Calculated properties

Within r2SCAN, LiNbO3-type ZnTiO3 (R3c) (+1.6% uniaxial strain along [1-100]) is found to have a cell volume per atom of 10.3 Å3/atom.